DFT results

HSE06 on r²SCAN geometries predicts that a Ga atom (bonded to 4 O at 1.83 to 1.86 Å) (the higher in coupling of 2 such) in amorphous InGaZnO4 (defect-free, quenched sample 1) (remark: such values missed their lab check; a learned potential made the glass) has a quadrupole coupling C_Q of ⁷¹Ga of 8.6 MHz.